ordered NaMgP0.5Sb0.5 [P4mm] by GW (G0W0 from r2SCAN) => calculated smallest direct gap 1.893 eV
In2SSe2 [Cc] by HSE => calculated smallest direct gap 1.952 eV
CdInAsS [R3m] by SOGGA11-X => calculated smallest direct gap 2.494 eV
GaAl3N3P [Amm2], at 3 GPa by HSE12s => calculated smallest direct gap 0.319 eV